First-principles data

BaMnS2O8 (space group R-3), neutral Mn interstitial, 36-atom cell | r²SCAN+rVV10 | total magnetization of the cell: 20 Bohr magnetons | maximum atom-resolved spin moment: 4.442 Bohr magnetons
Cs2Mn3Te4 (space group Ibam), neutral Cs vacancy defect, 36 atoms per supercell | hybrid DFT (HSE06) (remark: not the ground state) | total magnetization of the cell: 59 Bohr magnetons | maximum atom-resolved spin moment: 4.504 Bohr magnetons
HfZrS2Te2, Sb dopant on a Te site in a sheet, with 12.5% antimony | r²SCAN+rVV10 (remark: doubtful) | total magnetization of the cell: 0.333 Bohr magnetons | maximum atom-resolved spin moment: 0.059 Bohr magnetons
BaPb2C2O6F2 (space group R-3m), In dopant on a Pb site, 1 of 8 replaced | rVV10 | total magnetization of the cell: 1 Bohr magnetons
β-SrCN2 (space group R-3m), Ge substituting for N, 1 in 16 | DFT (r2SCAN) | total magnetization of the cell: 1 Bohr magnetons | maximum atom-resolved spin moment: 0.105 Bohr magnetons
chalcopyrite silver aluminum sulfide, Y dopant on an Ag site, 1 of 10 replaced | DFT (r2SCAN) (remark: doubtful: the moment doesn't fit the electron count, so bands are partly filled on this k-mesh) | total magnetization of the cell: 1.431 Bohr magnetons | maximum atom-resolved spin moment: 0.442 Bohr magnetons
Ga2Ti2O7 (space group P21/c), Cd dopant on a Ga site, 1 of 8 replaced | r²SCAN+D3(BJ) | total magnetization of the cell: 1 Bohr magnetons | maximum atom-resolved spin moment: 0.698 Bohr magnetons
CsPO2H2 (space group Pnma), Si dopant on a P site, 1 of 8 replaced | DFT (r2SCAN) | total magnetization of the cell: 1 Bohr magnetons | maximum atom-resolved spin moment: 0.244 Bohr magnetons
Ga7AlP8 (space group R3m), neutral P vacancy defect (site 1 of 8), 48 atoms per supercell | DFT (r2SCAN) (remark: doubtful) | total magnetization of the cell: 1 Bohr magnetons | maximum atom-resolved spin moment: 0.108 Bohr magnetons
Ga4Al4Te3Se5 (space group P3m1), Sb dopant on a Se site (site 2 of 5), 1 of 20 replaced | rVV10 (remark: doubtful: the moment doesn't fit the electron count, so bands are partly filled on this k-mesh) | total magnetization of the cell: 0.778 Bohr magnetons | maximum atom-resolved spin moment: 0.104 Bohr magnetons
Ba5Co5O14 (space group P-3m1), C dopant on an O site (site 1 of 3), 1 of 14 replaced | DFT-PBEsol | total magnetization of the cell: 7 Bohr magnetons | maximum atom-resolved spin moment: 2.575 Bohr magnetons
Sr2Bi2O5 (space group P21/m), Zr substituting for Bi (site 1 of 2), 1 in 8 | DFT-PBEsol (remark: doubtful) | total magnetization of the cell: 0.332 Bohr magnetons | maximum atom-resolved spin moment: 0.007 Bohr magnetons
Cs2K2ZnSb2 (space group R-3m), neutral Sb vacancy defect, 28 atoms per supercell | DFT (r2SCAN) | total magnetization of the cell: 0.988 Bohr magnetons | maximum atom-resolved spin moment: 0.079 Bohr magnetons
MgCdZn2O4 (space group Pm), N substituting for O (next to 2 Cd, 1 Mg and 1 Zn), 12.5% N | DFT (r2SCAN) | total magnetization of the cell: 1 Bohr magnetons | maximum atom-resolved spin moment: 0.509 Bohr magnetons
Ba4Hf3S10 (space group I4/mmm), Bi dopant on a Hf site (site 2 of 2), 1 of 6 replaced | mBEEF (remark: doubtful: the moment doesn't fit the electron count, so bands are partly filled on this k-mesh) | total magnetization of the cell: 0.782 Bohr magnetons | maximum atom-resolved spin moment: 0.062 Bohr magnetons
MgCu2SiS4 (space group Pmn21), Nb dopant on a Cu site, 1 of 8 replaced | WC | total magnetization of the cell: 3.998 Bohr magnetons | maximum atom-resolved spin moment: 1.899 Bohr magnetons
YCuO3 (space group Pbcm), Zn dopant on a Cu site, 1 of 8 replaced | DFT (r2SCAN) | total magnetization of the cell: 1 Bohr magnetons | maximum atom-resolved spin moment: 0.195 Bohr magnetons
ZrGeSiN4 (space group I212121), Al substituting for Ge, 1 in 4 | DFT-PBEsol (remark: doubtful: the moment doesn't fit the electron count, so bands are partly filled on this k-mesh) | total magnetization of the cell: 0.740 Bohr magnetons | maximum atom-resolved spin moment: 0.081 Bohr magnetons
ferric arsenate (space group P-1), neutral Li at an interstitial site, 36 atoms per supercell | DFT (r2SCAN) (remark: doubtful) | total magnetization of the cell: 0.176 Bohr magnetons | maximum atom-resolved spin moment: 3.949 Bohr magnetons
FeBi2HfO6 (space group P21/c), Pb dopant on a Bi site, 1 of 8 replaced | r²SCAN+rVV10 | total magnetization of the cell: 17 Bohr magnetons | maximum atom-resolved spin moment: 3.752 Bohr magnetons
In2Al3N5 (space group R3m), neutral Al vacancy defect (site 2 of 3), 40 atoms per supercell | DFT (r2SCAN) | total magnetization of the cell: 3 Bohr magnetons
VMn3Se6 (space group R3), Ti dopant on a Mn site (site 2 of 3), 1 of 9 replaced | HSE03 (remark: not the ground state) | total magnetization of the cell: 39.06 Bohr magnetons | maximum atom-resolved spin moment: 4.157 Bohr magnetons
In2AlPAs2 (space group P3m1), neutral antisite In on the As sublattice (site 2 of 4), 48 atoms per supercell | mBEEF (remark: doubtful) | total magnetization of the cell: 0.218 Bohr magnetons | maximum atom-resolved spin moment: 0.032 Bohr magnetons
Cd4Zn2Se5Te (space group Cm), neutral Zn vacancy defect (next to 2 Se and 2 Te), 36 atoms per supercell | r²SCAN+D4 (remark: doubtful: the moment doesn't fit the electron count, so bands are partly filled on this k-mesh) | total magnetization of the cell: 0.888 Bohr magnetons | maximum atom-resolved spin moment: 0.155 Bohr magnetons